Computed values

Crystal  Case  Theory  Remark  Result
otherwise H-terminated Si(110)  reaction SiH2Cl2(g) → SiHCl2* + H* (dissociative adsorption) at two bonded surface atoms (bare Si and bare Si), 1.25 nm² surface cell  transition-state theory on rev-vdW-DF2//r2SCAN+rVV10  r2SCAN+rVV10 missed its lab check on barriers  log10 k (s⁻¹) for barrier crossing from the adsorbed state, 800 °C 10.1; log10 k (s⁻¹) for barrier crossing from the adsorbed state, 1000 °C 10.3
clean Si(001)-(2×1) surface  reaction C2H2(g) → C2H2* (addition to dangling bonds; one C atom bonds to each site) at the two atoms of one dimer (bare Ge and bare Ge), 2.36 nm² surface cell  transition-state theory on r2SCAN+rVV10  this method missed its lab check on barriers  log10 k (s⁻¹) for barrier crossing from the adsorbed state, 1000 °C 11.2
α-cristobalite SiO2(101) slab terminated by 4.9 single Si–OH groups per nm² of surface  etch step (*O)3SiF + HCl(g) + H2O(g) → (*O)2SiClF + *OH + H2O(g) (HCl breaking the Si-O back bond, with H2O as the proton's relay), 1.63 nm² surface cell  transition-state theory on rev-vdW-DF2//r2SCAN+rVV10  r2SCAN+rVV10 missed its lab check on barriers; a lower adsorbed state, with the proton already passed, may exist; the products lie above the transition state  log₁₀ of the surface reaction rate constant k (s⁻¹) from the adsorbed state at 25 °C -15.3; log₁₀ of the surface reaction rate constant k (s⁻¹) from the adsorbed state at 250 °C -3.2; log₁₀ of the surface reaction rate constant k (s⁻¹) from the adsorbed state at 600 °C 3.2